Simulation summary

| formula | space group | method | K0 [GPa] |
|---|---|---|---|
| V3Pd2 | I4/mmm | PBEsol | 200 |
| hexagonal RbZnSb | P6₃/mmc, no. 194 | SevenNet-0+D3(BJ) (machine-learned potential) | 23 |
| monoclinic GaAlSb₂ | P2₁/m, no. 11 | PBEsol | 50 |
| triclinic NbIO₄F₂ | P1, no. 1 | SevenNet-0+D3(BJ) (machine-learned potential) | 20 |
| orthorhombic In₂GaBBi₂Sb₂ | Pmm2, no. 25 | PBEsol | 47 |
| orthorhombic BaSrZn₄ | Immm, no. 71 | PBEsol | 37 |
| rhombohedral Sc₅InYN₇ | R3m, no. 160 | PET-OMat-S+D3(BJ) (machine-learned potential) | 193 |
| monoclinic LiNb₃O₈ | C2/c, no. 15 | PBEsol | 103 |
| monoclinic Hf₂ZrTi₆CN₂ | Cm, no. 8 | PBEsol | 148 |
| trigonal ZrTi₂SSe₅ | P3m1, no. 156 | rVV10 | 37 |
| tetragonal La₃AuGa₂ | P4/mmm, no. 123 | PBEsol | 62 |
| orthorhombic Rb₃KH₄ | Cmmm, no. 65 | HSE06 | 12 |
| trigonal TiWNbC₃ | P3m1, no. 156 | HSE06 | 336 |
| tetragonal TiNi₂Al₃ | P4/mmm, no. 123 | PBEsol | 149 |
| monoclinic HfTiWSi₆ | P2, no. 3 | PBEsol | 175 |
| tetragonal CsNaCdSe₂ | I4̄m2, no. 119 | PBEsol | 22 |
| Sc2RuNi | P4/mmm | SevenNet-0 (machine-learned potential) | 122 |
| monoclinic Cd₂HgIn₃Sb₃S₃ | Cm, no. 8 | PET-OMAD-S+D3(BJ) (machine-learned potential) | 49 |
| tetragonal Ca₂Sc₂Si₂O | I4/mmm, no. 139 | PBEsol | 75 |
| L12 Pd₃Cu | - | MACE-MPA-0 (machine-learned potential) | 155 |
| monoclinic Sr₂MgCd₃In₂Sn₂ | C2, no. 5 | PET-OMAD-S (machine-learned potential) | 43 |
| trigonal In₂AlP₂As | P3m1, no. 156 | PET-OMat-S (machine-learned potential) | 61 |
| tetragonal CsKRb₂Na₄Te₄ | I4mm, no. 107 | MACE-MPA-0 (machine-learned potential) | 17 |
| tetragonal HfZrN₂O | I4mm, no. 107 | PBEsol | 163 |
| KAlS2 | R-3m | SOGGA | 60 |
| orthorhombic YSbO₄ | Cmmm, no. 65 | PBEsol | 169 |
| orthorhombic Ca₆Ni₂PdIn₃ | Cmmm, no. 65 | PBEsol | 47 |
| SrAg2SiS4 | I222 | PBEsol | 55 |
| monoclinic TaTiHf₃NbSi₄ | Pm, no. 6 | PBEsol | 173 |
| Fr2ZnF5 | P4/mmm | PBEsol | 23 |
| rhombohedral Ta₂ZnGa₃ | R3̄m, no. 166 | PET-MAD-S 1.6 (machine-learned potential) | 164 |
| cubic AuZnIn | F4̄3m, no. 216 | HSE06 | 79 |